Computed values

Calculations on a surface Mo atom (bonded to 10 Mo, and to N of the adsorbate; 0.1 Å above the adsorbate-free surface's top heavy atom) beside intact adsorbed SiMe3(NHSiMe3) on clean (110) surface of molybdenum (surface concentration Γ = 0.89 nm⁻²) with r²SCAN ΔSCF on r²SCAN+rVV10 geometries (remark: its lab check passed, but had no case like this) yield a Mo 3d5/2 binding energy (referenced to the Fermi level, calibrated to one measured line) of 227.81 eV, a molybdenum 3d5/2 core-electron binding energy shift (ΔCEBE) from the same level in the substrate of -0.09 eV, an initial-state contribution to the Mo 3d5/2 core-level shift relative to the substrate peak of 0.08 eV and a Mo 3d5/2 final-state shift vs. the substrate line of -0.17 eV.